First-principles data

Formula, Symmetry, System, Theory, Remark, Result, measured
Hg3AsSe4I, -, "2D form, both in-plane lattice constants changed by +0.5%", PBEsol, doubtful, VBM depth below vacuum 5.73 eV, -
rutile SnO2, -, -2% strain applied along the [001] axis, PBE0@PBE, -, calculated minimum direct band gap 3.576 eV, SnO2 (P42/mnm): band gap 3.6 eV (n-type)
TeMoO6, P4mm, -, PBE, -, minimum optical phonon frequency ω_min at the Γ point (imaginary modes negative) -106.9 cm⁻¹, -
ordered W0.5Mo0.5O3, P4mm, -, PBE, -, cell parameter a 5.331 Å; cell length c 4.065 Å; ρ 5.401 g/cm^3; mean distance to the closest neighbouring atom 1.821 Å, -
NaCu2, Fd-3m, -, PBEsol, -, bulk modulus B0 70 GPa, -
Ca2ZrHfO6, P4/mmm, -, PBE, -, ρ 5.274 g/cm^3; mean distance to the closest neighbouring atom 2.230 Å; cell parameter a 4.125 Å; cell length c 8.251 Å; average of the 12 shortest interatomic distances from the Ca site 2.917 Å, -
SnPb2S3, Immm, +3% biaxial strain in the (001) plane, LAK, -, V/N 28.6 Å³/atom, -
CeFeCoP2, I-4m2, -, LDA, -, V/N 14.1 Å³/atom, -
layered hexagonal ScN, -, -, PBEsol, -, minimum optical phonon frequency ω_min at the Γ point (imaginary modes negative) 240.2 cm⁻¹, -
Au5Bi, R32, -, PET-OMAD-S (machine-learned potential), without LO-TO splitting, top zone-centre optical mode 127 cm⁻¹, -
Er2CH2, I-4m2, -, PBEsol, -, E_form -0.12 eV/atom, -
MnFePtNi5, Immm, "+2% uniaxial strain along [001], other dimensions held", r2SCAN, -, electronic density of states near the Fermi level (within about 0.2 eV) 0.457 states/eV per atom; DOS spin polarization near EF -35.96 %; highest spin moment of any atom 3.617 μ_B, -